Computed values

## orthorhombic FeGaGe (space group Fddd, no. 70)
DFT-r2SCAN results
principal component of the electric field gradient at the iron site: 1.41 ×10²¹ V/m²
η_Q(Fe): 0.49
principal component of the electric field gradient at the gallium site: -12.0 ×10²¹ V/m²
η_Q(Ga): 0.76
magnitude of e²qQ/h at the Ga site: 49.5 MHz
highest zero-field quadrupole resonance frequency of the Ga nuclei: 27.0 MHz

## tetragonal CaRh2GaSn (space group P4/nmm, no. 129)
DFT-r2SCAN results
principal component of the electric field gradient at the calcium site: 0.35 ×10²¹ V/m²
η_Q(Ca): 0.00
magnitude of e²qQ/h at the Ca site: 0.342 MHz
highest zero-field quadrupole resonance frequency of the Ca nuclei: 0.073 MHz
principal component of the electric field gradient at the gallium site: -1.41 ×10²¹ V/m²
η_Q(Ga): 0.00

## tetragonal Ga2SnSb (space group I-42d, no. 122)
r2SCAN+rVV10 results
principal component of the electric field gradient at the gallium site: 1.80 ×10²¹ V/m²
η_Q(Ga): 0.29
magnitude of e²qQ/h at the Ga site: 7.46 MHz
highest zero-field quadrupole resonance frequency of the Ga nuclei: 3.78 MHz
principal component of the electric field gradient at the tin site: 4.94 ×10²¹ V/m²
η_Q(Sn): 0.00

## rhombohedral Cd3InCr8S16 (space group R3m, no. 160)
DFT-r2SCAN results
principal component of the electric field gradient at the indium site: 0.45 ×10²¹ V/m²
η_Q(In): 0.00
magnitude of e²qQ/h at the In site: 8.31 MHz
highest zero-field quadrupole resonance frequency of the In nuclei: 1.39 MHz

## tetragonal Y2Rh5InSi2 (space group P4/mbm, no. 127)
DFT-r2SCAN results
principal component of the electric field gradient at the silicon site: -1.72 ×10²¹ V/m²
η_Q(Si): 0.54

## orthorhombic Mn2PuO6 (space group Pnnm, no. 58)
r2SCAN+U results
principal component of the electric field gradient at the manganese site: -2.02 ×10²¹ V/m²
η_Q(Mn): 0.40
magnitude of e²qQ/h at the Mn site: 16.1 MHz
highest zero-field quadrupole resonance frequency of the Mn nuclei: 4.69 MHz

## hexagonal CaY5In3 (space group P63/mcm, no. 193)
DFT-r2SCAN results
principal component of the electric field gradient at the calcium site: -0.48 ×10²¹ V/m²
η_Q(Ca): 0.00
magnitude of e²qQ/h at the Ca site: 0.477 MHz
highest zero-field quadrupole resonance frequency of the Ca nuclei: 0.102 MHz
principal component of the electric field gradient at the indium site: 3.29 ×10²¹ V/m²
η_Q(In): 0.40

## monoclinic La2Mg3Rh2 (space group C2/m, no. 12)
DFT-r2SCAN results
principal component of the electric field gradient at the lanthanum site: -5.31 ×10²¹ V/m²
η_Q(La): 0.14
magnitude of e²qQ/h at the La site: 26.5 MHz
highest zero-field quadrupole resonance frequency of the La nuclei: 5.66 MHz
principal component of the electric field gradient at the rhodium site: -9.09 ×10²¹ V/m²
η_Q(Rh): 0.53